First-principles data

NiPd2Cu [Fm-3m] / r2SCAN / net magnetization: 0.35 μ_B/atom
RhNbF8 [No. 15] / r²SCAN+rVV10 / net magnetization: 0.00 μ_B/atom
TiW2Ni [No. 11] / r2SCAN / net magnetization: 0.00 μ_B/atom
Mn5CP2 [C2/m] / r²SCAN+rVV10 / net magnetization: 0.00 μ_B/atom
Mg5CrAs4 [P-3m1] / r²SCAN+rVV10 (remark: the magnetic order is undecided) / net magnetization: 0.40 μ_B/atom
NbMoSn2 [P21] / r2SCAN / net magnetization: 0.00 μ_B/atom
BiInO3 [No. 4] / r²SCAN+rVV10 / net magnetization: 0.00 μ_B/atom
HgBeS2 [No. 122] / HSE06 / net magnetization: 0.00 μ_B/atom
Zn3MoO6 [No. 5] / r2SCAN / net magnetization: 0.00 μ_B/atom
MgHfZn2 [No. 156] / r2SCAN (remark: the magnetic order is undecided) / net magnetization: 0.21 μ_B/atom
ScGa2N3 [No. 62] / r2SCAN / net magnetization: 0.00 μ_B/atom
Co6NiPd [No. 225] / r2SCAN / net magnetization: 1.55 μ_B/atom
CsKCoH3 [No. 12] / r2SCAN / net magnetization: 0.00 μ_B/atom
cubic Ba2BiSbO6 / r2SCAN / net magnetization: 0.00 μ_B/atom
TcMn2B [No. 62] / r2SCAN / net magnetization: 0.00 μ_B/atom
InIrTe [P3m1] / r²SCAN+rVV10 / net magnetization: 0.00 μ_B/atom